With GGA-PBEsol, we obtain for the (112̄0) lanthanum lutetium oxide surface (space group P3m1, no. 156) (t_film = 5.6 Å) an ionisation energy of 4.0 eV.
Calculations on the (110) potassium hexafluorozirconate surface (space group C2/c, no. 15) (t_film = 11.3 Å) with r²SCAN yield an ionisation energy of 7.5 eV.
Calculations on a sheet of GaRhSe₃ with r²SCAN yield an ionisation energy of 5.8 eV.
Calculations on the (112̄0) CuKTe surface (space group P6₃/mmc, no. 194) (t_film = 11.0 Å) with BLYP yield an ionisation energy of 3.7 eV.
With GGA-PBEsol, we obtain for the (112̄0) Ba₃PoSe₂ surface (space group P3̄m1, no. 164) (t_film = 9.5 Å) an ionisation energy of 3.9 eV.
Calculations on the (010) Cd₂HgS₃ surface (space group Cmc2₁, no. 36) (t_film = 10.8 Å) with HSE yield an ionisation energy of 6.4 eV.
Calculations on the (001) surface of UPb2TeO8 (space group P21/c) (7.9 Å film) with HISS yield an ionisation energy of 7.1 eV.
Calculations on the (010) AgScSeSrTe₂ surface (space group Cmcm, no. 63) (t_film = 14.1 Å) with r2SCAN+D3(BJ)-ATM yield an ionisation energy of 3.2 eV.
With rVV10, we obtain for a sheet of ZrSn3Se8 (space group P2/m) (1 layer) an ionisation energy of 6.2 eV.
With DFT-LDA, we obtain for the (100) Cu₂O₂Se₂Sr₂Zn surface (space group I4/mmm, no. 139) (t_film = 8.1 Å) an ionisation energy of 3.8 eV.
Calculations on a sheet of I₂PdSe₆ (space group P1̄, no. 2) (2 monolayers) with EV93 yield an ionisation energy of 5.3 eV.
With PBEsol+D3, we obtain for the (010) surface of LiSrAs (space group Pnma) (11.2 Å film) an ionisation energy of 2.7 eV.
With DFT-LDA, we obtain for a sheet of Hf3Zr2S5Se5 (space group Cm) (2 layers) (remark: doubtful) an ionisation energy of 5.9 eV.
Calculations on the (100) PbSe₅Sr₄ surface (space group I4/m, no. 87) (t_film = 9.8 Å) with HSE yield an ionisation energy of 4.6 eV.
With GGA-PBEsol, we obtain for the (010) surface of Sr4O3F2 (space group C2/m) (7.2 Å film) an ionisation energy of 3.6 eV.
With r²SCAN, we obtain for the (100) Hg₂Te₃Zn surface (space group I4̄m2, no. 119) (t_film = 9.0 Å) an ionisation energy of 5.2 eV.